Computed values

We ran r²SCAN-D4//ωB97X-D3(BJ) on the gas-phase dissociation InCl(OMe) → InCl + OCH3 (remark: not checked against measurements) and found that its bond cleavage energy at 0 K is 1.08 eV. When Sb_{Si} in NiSi2 [Fm-3m, cubic] is calculated with PBEsol (remark: not checked against measurements), the diagonal component of the isotropic elastic dipole tensor, P11 = P22 = P33 (positive for lattice expansion) is 13.4 eV. When the gas-phase reaction SnMe3(iPr) → SnMe3 + iPr is calculated with r²SCAN-D4//PBE0-D3(BJ), the bond-breaking enthalpy at 298 K is 226.8 kJ/mol. When the indium monovacancy (V_In) in bixbyite In2O3 [Ia-3, cubic] (In(C2) site, q = -3, without phonon-carrier scattering) is calculated with PBEsol (partly with r²SCAN force constants) + T-matrix and Boltzmann transport (remark: the same calculation in r2SCAN missed its lab check on dopants that give free carriers; the defect's scattering is probably a little low; the change in the bonds probably reaches beyond the atoms calculated; rough, as it's largely extrapolated to long waves; a lower structure may have been missed; this charge state may not be the stable one), the κ_lat(300 K) at a defect concentration of 1×10²¹ cm⁻³ is 4.81 W m-1 K-1. We ran LDA on carbon-doped ZrO2, monoclinic P21/c polymorph, 6.25% cation-site doping (fully relaxed, single Zr30C2O64 SQS) and found that its mean strain-clamped static permittivity, electronic plus ionic is 18.1, its smallest principal component of the clamped static dielectric tensor is 15.9, its intermediate principal component of the static permittivity tensor (clamped) is 18.9 and its ε_max^S (static, largest principal value) is 19.6. When Pbcn-phase HfO2 with Ti substituting 37.5% of the cations (fully relaxed, single Hf20Ti12O64 SQS) is calculated with HSE06 on r²SCAN+rVV10 geometries (remark: not checked against measurements), the computed VBM–CBM gap (counting any defect levels) is 4.64 eV. When the etch step *NbOF2 + *F → NbOF3(g) (the Nb is an adatom, and takes F from the terrace) on Nb(110) with 3.3 F per nm² on its terrace (1.23 nm² cell) is calculated with r²SCAN+rVV10 (remark: not checked against measurements), the ΔE_des of the volatile product from its most stable adsorbed configuration located is 3.69 eV. When the reaction O-H* + RuCp2 → O-Ru(C5H5)* + CpH (RuCp2 = bis(cyclopentadienyl)ruthenium) on OH-terminated amorphous Al2O3 (7.2 OH nm⁻²) (1.11 nm² supercell, gas pressure 10 Pa) is calculated with transition-state theory on optB88-vdW//r²SCAN+rVV10 (remark: not checked against measurements; one patch of a glass that a learned potential made; the slab has a lower form), the Arrhenius activation energy for desorption of the gaseous product at 250 °C is 0.85 eV and the decadic logarithm of the rate constant for release of the gaseous product from the surface in s⁻¹ at 250 °C is 10.4.